DFT results

An In atom (neighbours O at 2.06, 2.11, 2.27 and 2.46 Å; H at 1.70 Å; nearest metal Ga at 3.28 Å; 1.7 Å from the defect) at an O vacancy holding one H (charge -1; as H on metal; the missing O was bonded to 3 In and 1 Ga; nearest metals Ga at 1.6 Å, In at 2.2 Å, In at 2.4 Å, In at 2.5 Å and Ga at 3.4 Å) in amorphous oxide with a metal composition of In:Ga:Zn = 2:1:2 was studied in r2SCAN meta-GGA (remark: such values missed their lab check, which had only other elements; a learned potential made the glass; it may ionize in a larger cell; metals trap two of the electrons, and in HSE06 such forms are almost never as stable as charge +1; includes a lasting rearrangement of the glass), where its quadrupole coupling C_Q of ¹¹⁵In equals -501 MHz and its field-gradient asymmetry η equals 0.51.

Within r2SCAN+rVV10, the reaction N-H* + Ru(cymene)(chd) → N-Ru(cymene)(chd·H)* (Ru(cymene)(chd) = (1,3-cyclohexadiene)(p-cymene)ruthenium) at a full inhibitor layer of acetic acid (bound by AcOH + NH2* → C2H3O2* + NH3; 4.3 per nm²), less one molecule per cell, on amorphous Si$_{3}$N$_{4}$ film surface with NH$_{2}$ and NH site densities of 4.3 and 4.3 nm⁻², respectively (1.16 nm² cell) (remark: not checked against measurements; a spectator ligand has slipped on or left its metal; its edge-sharing tetrahedra may be unusually reactive; one patch of a glass that a learned potential made; the slab has a lower form) is found to have a reaction energy (from the separated reactants to the adsorbed products) of 0.21 eV.

The reaction F* + H* → HF(g) (recombinative desorption) at an atom of a step's edge and a top atom bonded to it (C-F and Si-H) on otherwise H-covered 4H-SiC(0001) with bilayer steps (2.62 nm² cell) was studied in HSE06-D3(BJ)//r2SCAN+rVV10 (remark: r2SCAN+rVV10 missed its lab check on barriers), where its activation barrier equals 3.40 eV and its reverse barrier (from the adsorbed products) equals 2.67 eV.

Within LAK on r2SCAN geometries, an H atom (neighbours In at 1.99 Å (which has 5 O), In at 2.08 Å (4 O); nearest O at 2.54 and 2.71 Å) at an O vacancy holding one H (charge +1; as H on metal; the missing O was bonded to 3 In; nearest metals In at 2.1 Å, In at 2.2 Å, In at 2.4 Å, In at 3.1 Å and In at 3.2 Å) in amorphous In-Ga-Zn oxide (In:Ga:Zn = 4:2:3) (remark: such values missed their lab check, which had only other elements; a learned potential made the glass) is found to have a quadrupole coupling C_Q of ²H of 0.024 MHz and a field-gradient asymmetry η of 0.89.

Within r2SCAN on HSE06 geometries, Si$_\text{i}$ in zincblende SiGe (an ordered alloy, charge +1, spin 1/2, about C1 symmetry, nucleus: Si with 5 Ge at 2.37 to 2.69 Å, 4.88 Å from the atom with the most spin) (remark: this charge is never the stable one; sensitive to the k-mesh; rough, as it's sensitive to the k-mesh; the isotropic part lacks core polarization) is found to have an isotropic ²⁹Si hyperfine coupling a of -22.9 MHz and an axial ²⁹Si hyperfine coupling b (A∥ = a + 2b) of -3.44 MHz.

O$_\text{C}$ in diamond (carbon) (in its lowest form at each charge) was studied in HSE06 hybrid DFT, where its change in formation energy at a hydrostatic volume change of -1.5% (charge -1, Fermi level at the valence band top) equals 209 meV, its change in formation energy at a hydrostatic volume change of +1.5% (charge -1, Fermi level at the valence band top) equals -208 meV, its change in formation energy at -2% biaxial strain in the (001) plane in the most favourable orientation (charge -1, Fermi level at the valence band top) equals -41 meV, its change in formation energy at +2% biaxial strain in the (001) plane in the most favourable orientation (charge -1, Fermi level at the valence band top) equals -943 meV, its change in formation energy at -1% strain under uniaxial stress along [110] in the most favourable orientation (charge -1, Fermi level at the valence band top) equals -125 meV and its change in formation energy at +1% strain under uniaxial stress along [110] in the most favourable orientation (charge -1, Fermi level at the valence band top) equals -255 meV.

An O atom (neighbours Ga at 1.86 Å (which has 4 O), Ga at 1.88 Å (4 O), In at 2.16 Å (5 O)) in amorphous InGaZnO4 of low density (4.75 g/cm³) (defect-free, quenched sample 2) was studied in r2SCAN meta-GGA (remark: not checked against measurements; a learned potential made the glass), where its initial-state O 1s binding-energy shift (relative to its element's mean in the defect-free film) equals 0.51 eV.

Within ωB97M-V//ωB97X-D3(BJ), the fragmentation pathway [YI$_{3}$]⁺ → YI$_{2}$ + [I]⁺ (gas phase) (remark: not checked against measurements; includes a large, rough spin-orbit shift) is found to have a dissociation energy at 0 K of 5.10 eV.

an added nitrogen atom in amorphous Ti$_{37}$Al$_{27}$C$_{36}$ (mean over cells, no tunneling) was studied in RPBE + harmonic transition-state theory on rescaled r2SCAN geometries and vibrations (remark: not checked against measurements; the glass itself settled at a site, which makes this unsure; for H in metallic glasses such barriers are mostly above the measured ones; a learned potential made the glass; may be off by several orders of magnitude), where its log10 of the diffusivity in m²/s (25 °C) equals -32.3, its log10 of the diffusivity in m²/s (100 °C) equals -27.2 and its log10 of the diffusivity in m²/s (400 °C) equals -18.0.

Within rev-vdW-DF2, the elementary step SiF$_{2}$I* + * → SiF$_{2}$* + I* on tetragonal WSi$_{2}$(112) with Si termination (remark: this method missed its lab check; the saddle has no imaginary mode on a rigid slab; the surface itself rearranges) is found to have an activation barrier from the adsorbed reactant of 0.06 eV.

gaseous TeBr2 (name: tellurium dibromide) was studied in ωB97X-D3(BJ), where its harmonic wavenumber (mode 1 of 3 in ascending order) equals 88 cm-1, its harmonic wavenumber (mode 2 of 3 in ascending order) equals 280 cm-1 and its harmonic wavenumber (mode 3 of 3 in ascending order) equals 285 cm-1.

the gas-phase reaction IrCp(CO)(N2) → IrCp(CO) + N2 was studied in PBE0-D3(BJ) (remark: not checked against measurements; a ground state's spin is unsure), where its bond dissociation enthalpy at 298 K equals 141.3 kJ/mol and its reaction entropy at 298 K and 1 bar equals 155 J/(mol K).

Within HISS + transition-state theory with r2SCAN prefactors, hydrogen interstitial (H_i) in amorphous Ga-Zn oxide with Ga:Zn = 1:1 (162-atom sample no. 1) (remark: a learned potential made the glass; the activation energy is too high, to judge by measurements) is found to have a log10 of the defect's diffusivity in cm²/s (at 100 °C, Fermi level at the conduction band minimum, with trapping at charge -1) of -30.4, a log10 of the defect's diffusivity in cm²/s (at 200 °C, Fermi level at the conduction band minimum, with trapping at charge -1) of -24.0, a log10 of the defect's diffusivity in cm²/s (at 300 °C, Fermi level at the conduction band minimum, with trapping at charge -1) of -19.9 and a log10 of the defect's diffusivity in cm²/s (at 400 °C, Fermi level at the conduction band minimum, with trapping at charge -1) of -16.9.

A Ga atom (bonded to 5 O; 3.83 Å from the defect) at an O vacancy holding one H (charge -1; as H on metal; the missing O was bonded to 3 Ga; nearest metals Ga at 1.6 Å, Ga at 1.6 Å, Ga at 2.1 Å, Ga at 3.3 Å and Ga at 3.4 Å) in amorphous form of Ga$_{2}$O$_{3}$ was studied in r2SCAN meta-GGA (remark: such values missed their lab check; a learned potential made the glass; metals trap two of the electrons, and in HSE06 such forms are almost never as stable as charge +1), where its quadrupole coupling C_Q of ⁷¹Ga equals -15.2 MHz and its field-gradient asymmetry η equals 0.62.

S$_\text{P}$ in zincblende boron monophosphide [F-43m] (charge +1, no free-carrier scattering, 1e20 defects/cm³) was studied in HSE06 (partly with r2SCAN force constants) + T-matrix and Boltzmann transport (remark: the same calculation in r2SCAN missed its lab check on dopants that give free carriers), where its lattice thermal conductivity at 200 K equals 968 W/(m K), its lattice thermal conductivity at 400 K equals 343 W/(m K) and its lattice thermal conductivity at 600 K equals 207 W/(m K).

[1-100] symmetric tilt grain boundary with (11-26) boundary plane in hcp Zr was studied in RPBE (remark: not checked against measurements; a lower structure may exist; the work of separation may be too high; may not be converged; may depend on the cell's size), where its work of separation equals 2.81 J/m².

the reaction CH2C* → CH2* + C* on Cu(111) was studied in RPBE//rev-vdW-DF2, where its activation barrier from the adsorbed reactant equals 2.77 eV.

interfacial O in the Ir(111)/Al$_{2}$O$_{3}$(0001) coincidence interface (alpha polymorph of Al$_{2}$O$_{3}$, Al-terminated) (substituting on the most open Ir site, one solute atom per 0.77 nm², matched at 3:1 surface cells, rotated by 30°, Al2O3 strained by -1.1% and -1.1%) was studied in r2SCAN meta-GGA (remark: not checked against measurements; an idealized interface, with no sites tried inside the Al2O3; the cell's two interfaces act on each other across the thin layer; the solute relaxes over 1 Å off that site), where its segregation energy from a substitutional site in bulk Ir (negative if bound) equals -1.68 eV.

Al(N(CH$_{3}$)$_{2}$)3* + NiCl$_{2}$* → Al(N(CH$_{3}$)$_{2}$)3Cl* + NiCl* on the Al/Ni-terminated NiAl(110) surface was studied in RPBE//rev-vdW-DF2 (remark: this method puts whole depositions too far uphill), where its reaction energy (each species adsorbed separately) equals 0.57 eV.

Within LAK on r2SCAN geometries, Ia-3 In$_{2}$O$_{3}$ with 9.5×10²⁰ Hf atoms/cm³ occupying 3.12% of the In positions (periodic array of neutral dopants, site beside 6 O, at the undoped r2SCAN lattice, site symmetry 2, no spin-orbit coupling) (remark: the same calculation in HSE06 missed its lab check; another form is close in energy, and other methods may prefer it) is found to have a calculated change in the band gap on doping (between the host-like band edges) of 0.084 eV.

the reaction Co(acac)* → Co* + acac* on Co/Si-terminated CoSi(100) (acac: acetylacetonate) was studied in harmonic transition-state theory on optB88-vdW//rev-vdW-DF2 (remark: the same calculation in rev-vdW-DF2 missed its lab check on barriers; the saddle has no imaginary mode on a rigid slab; the barrier may be too low, as DFT didn't follow the whole path; a much lower path may exist), where its log10 of the forward rate constant in s⁻¹ (200 °C) equals -0.9, its log10 of the forward rate constant in s⁻¹ (300 °C) equals 1.8, its log10 of the forward rate constant in s⁻¹ (400 °C) equals 3.8 and its log10 of the backward rate constant in s⁻¹ (300 °C, per site at unit coverages) equals 6.1.

the Al adatom on Al-terminated D513 Ni2Al3(10-10) (ideal cut, lowest-energy termination) was studied in r2SCAN meta-GGA (remark: not checked against measurements), where its Vineyard attempt frequency (along [010]) equals 6.4 THz and its magnitude of the saddle's imaginary frequency (along [010]) equals 2.7 THz.

Within ωB97M-V//ωB97X-D3(BJ), the gas-phase dissociation BCl3(NCMe) → BCl3 + MeCN (NCMe: acetonitrile) (remark: not checked against measurements) is found to have a bond dissociation energy at 0 K of 0.31 eV.

gaseous SnHMe (name: hydrido(methyl)tin) was studied in ωB97M-V//ωB97X-D3(BJ), where its change in the cation's energy on relaxing from the neutral's geometry (the cation is rearranged) equals -1.20 eV and its change in the anion's energy on relaxing from the neutral's geometry equals -0.04 eV.

Within RPBE ΔSCF on r2SCAN+rVV10 geometries, a C atom (in C4H12NSi; bonded to 3 H and N; one of 2 alike) of reacted SiMe3(NMe2) (split into C4H12NSi (on Ir and O) and CH3 (on O)) on 0.25 ML O(fcc)/Ir(111)-(2×2) (coverage 0.98 per nm²) (remark: not checked against measurements; other products may be lower) is found to have a core-level C 1s binding-energy shift (relative to C bonded to 3 H and N in gaseous SiMe3(NMe2), after adding the adsorbate-free surface's work function) of -0.37 eV.

Within ωB97X-D3(BJ), gaseous SiMe2(NEtMe)⁻ (singlet, anion of: (ethylmethylamido)dimethylsilicon) is found to have a Hirshfeld charge on the Si atom of -0.10 e, a Hirshfeld charge on each methyl ligand of -0.27 e and a Hirshfeld charge on the ethylmethylamido ligand of -0.37 e.

An O atom (bonded to 2 In and 2 Zn; 3.38 Å from the defect) at an O vacancy holding one H (charge -1; as H on metal; the missing O was bonded to 1 In, 2 Ga and 1 Zn; nearest metals Ga at 1.8 Å, In at 2.0 Å, In at 2.2 Å, Zn at 2.5 Å and In at 3.2 Å) in amorphous oxide with a metal composition of In:Ga:Zn = 1:2:1 was studied in r2SCAN meta-GGA (remark: not checked against measurements; a learned potential made the glass; the structure isn't a minimum in HSE06; metals trap two of the electrons, and in HSE06 such forms are almost never as stable as charge +1; without the cell's charged background, about 0.2 eV higher per unit of positive charge; with the core hole its sign may differ), where its initial-state O 1s binding-energy shift (relative to its element's mean in the defect-free film) equals -0.48 eV and its initial-state O 1s binding-energy shift (relative to the same atom without the defect) equals -0.37 eV.

Within r2SCAN-D4//ωB97X-D3(BJ), the gas-phase ion-pair formation e⁻ + aniline → C6H6N⁺ (SMILES [NH]c1ccccc1) + H⁻ + e⁻ (remark: not checked against measurements) is found to have a thermochemical threshold energy at 0 K of 11.17 eV.

Within r2SCAN+rVV10, polar orthorhombic (Pca21) HfO$_{2}$ with Ca on 3.12% of the cation sites and compensating vacancies on 1.56% of the O sites ((111) film at -1% biaxial strain, one quasi-random Hf31CaO63 cell, single domain, axis 1 the long one and 3 along the polarization as counted from fluorite) (remark: not checked against measurements) is found to have an elastic constant C44 of 95 GPa, an elastic constant C55 of 95 GPa and an elastic constant C66 of 133 GPa.

Within ωB97M-V//ωB97X-D3(BJ), the gas-phase dissociation SiI(NMe2)⁻ → SiI⁻ + NMe2 (remark: not checked against measurements) is found to have a dissociation energy at 0 K of 3.16 eV.

the surface step N$_{2}$H$_{4}$* + Cl* → NH$_{2}$NH* + HCl* on the (111) face of rhodium was studied in rev-vdW-DF2, where its N-H distance in the transition state (breaking bond) equals 1.63 Å, its H-Cl distance in the transition state (forming bond) equals 1.40 Å, its magnitude of the transition state's imaginary frequency (rigid slab) equals 183 cm-1, its net Bader charge on the adsorbate in the transition state equals -0.27 e and its zero-point correction to the forward barrier equals -0.16 eV.

Within r2SCAN meta-GGA, B in hcp Ru at the symmetric tilt grain boundary with boundary plane (10-12) and rotation axis [1-210] (substituting on the most open Ru site, one solute atom per 0.69 nm²) (remark: this method missed its lab check; the solute relaxes over 1 Å off that site) is found to have a segregation energy from an interstitial site in bulk Ru (negative if bound) of 0.96 eV.